With DD-RSH-CAM, we obtain for H_i in Ca3B2N4 (Pnnm) a transition level ε(+1/-1) measured from the VBM of 3.24 eV and a transition level ε(+1/-1) measured down from the CBM of 1.26 eV.
Calculations on Sn_Sb in BaSbO4B (Pnma) (at the allowed chemical potentials that minimize its formation energy) with r²SCAN with HSE06 band edges (remark: further charges may be stable) yield an E_form (E_F at midgap) of 0.98 eV.
With HSE06 hybrid DFT, we obtain for Al on Sn's site in Cu2ZnSnS4 (I-4) a transition level ε(0/-1) measured from the VBM of 0.06 eV and a transition level ε(0/-1) measured down from the CBM of 1.25 eV.
With r2SCAN meta-GGA, we obtain for a randomly mixed alloy of ScS0.5P0.5 (Fm-3m) an alloy formation energy relative to the end members of -59.4 meV atom⁻¹, an interaction parameter of mixing Ω_mix of -0.475 eV per shared site, a crystal density of 3.48 g/cm3 and a volume expansion relative to Vegard's rule of 0.2 %.
With r²SCAN+rVV10, we obtain for a Ga4InAgTe8(001) slab (C2) (top layer Te, then AgGa and, on the other side, top layer Te, then Ga, Te and Te) an average surface energy of 0.46 J/m² and an azimuthally averaged mean surface stress (tensile > 0) of 0.2 N/m.
Calculations on a vacancy of Zr next to interstitial H in monoclinic ZrO2 (P21/c) with PBE0 (remark: the host may rearrange around v_Zr–H_i(0); the host may rearrange around v_Zr(-1); v_Zr can rearrange into a lower defect) yield a pair binding energy for (V_Zr-H_i)⁰ formed from V_Zr⁻¹ + H_i⁺¹ (> 0 is attractive) of 1.56 eV.
With HSE06 hybrid DFT, we obtain for a randomly mixed alloy of Bi2Te2Se0.267S0.733 (R-3m) a computed bowing constant of the band gap of 0.09 eV.
Calculations on a GaCuSeS(101) slab (I212121) (top layer Se, then Ga, from the bulk band edges) with HSE06 hybrid DFT yield an ionization energy of 5.74 eV.
With r2SCAN meta-GGA, we obtain for the (101) surface of KReO4 (I41/a) (ending in O over O, Re and O, from the bulk band edges) an ionization energy of 9.17 eV.
Calculations on Zr on Bi's site in CsBiF6 (R-3) with r²SCAN with HSE06 band edges yield a transition level ε(+1/0) measured from the VBM of 1.37 eV, a transition level ε(+1/0) measured down from the CBM of 4.03 eV, a transition level ε(0/-1) measured from the VBM of 2.78 eV and a transition level ε(0/-1) measured down from the CBM of 2.62 eV.
Calculations on the (Al_La–Hf_La) defect complex in hexagonal La2O3 (P-3m1) with r2SCAN meta-GGA (remark: the host may rearrange around Al_La–Hf_La(+2)) yield a pair binding energy for (Al_La-Hf_La)⁺² formed from Al_La⁺¹ + Hf_La⁺¹ (> 0 is attractive) of 0.11 eV.
With HSE06 hybrid DFT, we obtain for a HgRbSbSe3(010) slab (P21/c) (top layer Rb (out of RbSe), then a half-occupied layer of Hg, Se (out of RbSe) and 2 Se, from the bulk band edges) an EA of 2.29 eV.
With r²SCAN with HSE06 band edges, we obtain for Na_Ca in Ca4P6O19 (P-1) (Wyckoff 2i, x = 0.19, y = 0.01, z = 0.63, growth conditions giving the defect its lowest formation energy) (remark: further charges may be stable) a formation energy in the 0 charge state with the Fermi level at the valence band maximum of 1.05 eV and a formation energy in the -1 charge state with the Fermi level at the valence band maximum of 3.03 eV.
With r²SCAN+rVV10, we obtain for a SbTeSe3(001) slab (P21/m) (top layer a half-occupied layer of Se, then Te) a workfunction of 4.61 eV.
Calculations on Ca_In in InAs with r²SCAN+rVV10 with HSE06 band edges yield a transition level ε(0/-1) measured from the VBM of 0.05 eV and a transition level ε(0/-1) measured down from the CBM of 0.38 eV.
With r2SCAN meta-GGA, we obtain for an AgMgCa(100) slab (Pnma) (top layer Ca, then Mg) a surface formation energy of 0.83 J/m².
Calculations on an ErSeO3Cl(001) slab (Pnma) (top layer OCl, then Se, from the bulk band edges) with r2SCAN meta-GGA (remark: 4f levels left out) yield an ionization energy of 7.89 eV.
With r²SCAN with HSE06 band edges, we obtain for Mg on Cu's site in CaCuAs (P63/mmc) a transition level ε(+1/0) measured from the VBM of 0.49 eV and a transition level ε(+1/0) measured down from the CBM of 0.02 eV.
With PBE0, we obtain for the (B_Si–B_Si) defect complex in Si2N2O (Cmc21) (remark: the host may rearrange around B_Si–B_Si(+1)) a pair binding energy for (B_Si-B_Si)⁺¹ formed from B_Si⁰ + B_Si⁺¹ (> 0 is attractive) of 2.07 eV.
Calculations on an AgF(111) slab (Pm-3m) (top layer a half-occupied layer of F, then Ag) with r2SCAN meta-GGA yield an outward displacement of the outermost F atoms relative to the slab centre of -0.27 Å.
With HSE06 hybrid DFT, we obtain for the (Ga_Al–Cu_i) defect complex in α-Al2O3 a total spin moment for q = +3 of 2 μB, a total spin moment for q = +2 of 1 μB and a total spin moment for q = +1 of 0 μB.
Calculations on the (100) surface of Ba2InIrO6 (Fm-3m) (ending in O over 2 Ba) with r2SCAN meta-GGA yield a workfunction of 2.41 eV.
Calculations on a Rh5Sr8(100) slab (Pm-3m) (top layer 4 Sr, then 3 Rh and, on the other side, top layer 2 Rh, then 4 Sr) with r2SCAN meta-GGA yield an average surface energy of 0.80 J/m² and an azimuthally averaged mean surface stress (tensile > 0) of -1.2 N/m.
Calculations on C_O in BaSiO3 (R-3m) (9e (0.5, 0, 0)) with r²SCAN with HSE06 band edges (remark: further charges may be stable) yield an E_ZPL (hole capture, initial charge -1) of 2.90 eV, a lattice relaxation energy for hole capture by the -1 charge state of 1.27 eV, an average phonon energy ⟨ħω⟩ for hole trapping at a defect of charge -1 of 63 meV, a lower bound on the Huang–Rhys factor S for hole capture in charge state -1 of 20.3, a classical nonradiative hole-trapping barrier (defect charge -1 before capture) of 0.52 eV and a vertical emission energy for radiative hole capture by the -1 state of 1.63 eV.